{"formula": "CoKO2", "sg": "P4/nmm", "case": "biaxial ε_∥ = -1%, (001) plane", "xc": "r²SCAN", "remark": "not the ground state", "net moment [μB/atom]": 1.00}
{"formula": "FeGaInMn", "sg": "Pmmm", "case": "biaxial ε_∥ = -2%, (010) plane", "xc": "LAK", "net moment [μB/atom]": 1.51}